Crystal, Space group, System, Theory, Result
In3PaSe6Sr2, C2/m, -, r2SCAN+rVV10 shifted to the HSE06 gap, refractive index n (λ → ∞) 2.73; high-frequency dielectric constant ε_∞ 7.47; n(589 nm) 3.13; static electronic birefringence 0.208; optical birefringence at 589 nm 0.372; optical absorption edge at 1 μm⁻¹ (direct transitions only) 2.26 eV
HfPt5Zn4, P4/mmm, -, r2SCAN, optical absorption per unit volume of a small spherical particle in water between 400 and 700 nm 23 μm²/μm³; optical absorption per unit volume of a small spherical particle in water between 700 and 1350 nm 4.7 μm²/μm³
Ge3La8SSe4, R-3m, -, r2SCAN+rVV10, minimum La–Ge interatomic distance 3.02 Å; minimum La–S interatomic distance 3.04 Å; minimum La–Se interatomic distance 3.11 Å
Ti2FeCo3, R-3m, -, r2SCAN, real permittivity ε′ at 633 nm -4.8; imaginary permittivity ε″ at 633 nm 29
Y2CoRhB2N2, P-4m2, -, r2SCAN, rhodium electric field gradient (V_zz) 11.8 ×10²¹ V/m²; electric field gradient asymmetry η at the rhodium nucleus 0.00; boron electric field gradient (V_zz) -0.90 ×10²¹ V/m²; electric field gradient asymmetry η at the boron nucleus 0.15; magnitude of the B quadrupole coupling constant 0.884 MHz; highest ν_NQR(B) 0.444 MHz
GaNi2Ti, P6_3/mmc, -, r2SCAN, shortest Ni–Ni distance 2.34 Å; minimum Ni–Ga interatomic distance 2.42 Å; minimum Ni–Ti interatomic distance 2.44 Å
MnRu5Sc4, P4/mmm, 99Ru Mössbauer spectrum, r2SCAN, average Mössbauer isomer shift (IS) referenced to ruthenium metal -0.12 mm/s
Sr2Pd3GaGe4, P-4m2, -, r2SCAN, calculated band-gap energy 0.0 eV
CsLaP4O12, P21, -, r2SCAN shifted to the HSE06 gap, "optical absorption edge at 1 μm⁻¹ (direct transitions only) 7.18 eV; calculated onset–gap separation (E_onset − E_gap) 0.01 eV; optical absorption edge at 10 μm⁻¹ (direct transitions only) 7.69 eV; absorption coefficient at 589 nm from direct transitions 0.00 per μm; ideal solar cell efficiency η (thickness L = 0.5 μm, direct absorption) 0.0 %"
C9H13Ga, P-1, -, r2SCAN+rVV10 shifted to the HSE06 gap, "refractive index for 589 nm light polarised at an angle of 40° to the b-axis 1.63; real part of the refractive index at 589 nm with the electric field 22° off the a axis 1.86; refractive index (589 nm, 30° from c) 1.89"
V2Ni13, P-1, -, r2SCAN, vanadium electric field gradient (V_zz) 1.32 ×10²¹ V/m²; electric field gradient asymmetry η at the vanadium nucleus 0.12; magnitude of the V quadrupole coupling constant 1.66 MHz; highest ν_NQR(V) 0.354 MHz
InP5, Pmc21, -, r2SCAN+rVV10, energy separation between the two highest valence bands 0.02 eV
Br4CoCsK, P2_1/m, -, r2SCAN+U+rVV10, mean local plus induced spin moment per Co atom 3 μB
ClNNd2O, P3m1, -, r2SCAN, m_n* parallel to the (001) plane 0.40 m0; electron effective mass m_e* along the c direction 1.1 m0
Ge4HfRh6, P-6m2, -, r2SCAN, density of states at the Fermi level 0.37 per eV per atom
Mg2Pd4ScY, R-3m, -, r2SCAN, unscreened Drude plasma energy 6.02 eV; lowest bare plasma energy over all polarisations 5.74 eV; lowest plasmon excitation energy 11.88 eV; plasmonic quality factor −ε_1/ε_2 at 633 nm 0.53; solar absorptance at zero transmittance 30 %; daylight transmittance of a 10 nm film 48 %